DFT-PBEsol gives NiSi2 (Fm-3m) (under uniaxial strain of -3% in the [110] direction) a density of states within about 0.2 eV of the Fermi level of 0.299 states/eV per atom, a mean Fermi velocity of 6.345 10⁵ m/s, an energy relative to the unstrained cell of 5.818 meV/atom and a uniaxial stress, positive in tension of -4.959 GPa.
DFT-PBE gives Au5AgSn2 (Amm2) (at 5 GPa) a density of states within about 0.2 eV of the Fermi level of 0.329 states/eV per atom.
DFT-PBEsol predicts that Hf3CN (R-3) has a density of states within about 0.2 eV of the Fermi level of 0.650 states/eV per atom.
r2SCAN+D3(BJ) predicts that TaPtS4 (P2/m) (at 1 GPa) has a density of states within about 0.2 eV of the Fermi level of 0.533 states/eV per atom.
AM05 predicts that IrCo3 (Pm-3m) (in the unit cell of TaCo3) has a density of states within about 0.2 eV of the Fermi level of 1.605 states/eV per atom, a spin polarisation near the Fermi level of -12.47 % and a largest spin moment on one atom of 1.335 μB.
DFT-r2SCAN predicts that PtCoB2 (I-4m2) ((001) plane strained biaxially by +1%) has a density of states within about 0.2 eV of the Fermi level of 0.254 states/eV per atom.
DFT-PBEsol predicts that RuNi3Si4 (Pm) has a density of states within about 0.2 eV of the Fermi level of 0.216 states/eV per atom.
DFT-r2SCAN gives Ca2TiRuO6 (I4/m) (remark: doubtful: the cells may be in different spin or electronic states, so their differences needn't come from the stated change) a density of states within about 0.2 eV of the Fermi level of 0.654 states/eV per atom.